First-principles data

When the band of the O-H stretch of hydrogen-bonded OH bonded to Si (one mode per cell) at the reacting site after the step O-H* + SiMe3Cl → O-SiMe2Cl* + CH4 on amorphous SiO2 with 4.1 OH per nm² (1.5 nm² cell) is calculated with r2SCAN+rVV10 (remark: not checked against measurements; one small patch, and a learned potential made the glass; the product may have lower forms), the infrared intensity (per cell, field normal to the surface) is 12 km/mol.

When a C atom (bonded to H and 2 C; one of 3 alike) of intact adsorbed pyridine on pristine monoclinic HfO2(-111) (surface coverage 0.76 nm⁻²) is calculated with HSE06 ΔSCF on r2SCAN+rVV10 geometries (remark: not checked against measurements), the core-level C 1s binding-energy shift (relative to C bonded to H and 2 C in gaseous pyridine, a mean over 3 such atoms) is 0.13 eV.